- gas-phase reaction Te(OH)2 → Te(OH) + OH: PBE0-D3(BJ) Te-O distance to the leaving ligand in the reactant 1.949 Å, total Wiberg-Mayer bond order to the leaving ligand 0.83, relaxed force constant of the bond that breaks 338 N/m, Bader charge on the leaving ligand in the reactant -0.56 e, electronic dissociation energy to unrelaxed fragments 302 kJ/mol